Computed values

Calculations on Mg₂ZnAl₃Sb₃Te₃ in Cm, no. 8 with r2SCAN yield a mixing energy relative to ZnAlSbTe and MgAlSbTe in the R3m structure of 2.452 meV/atom.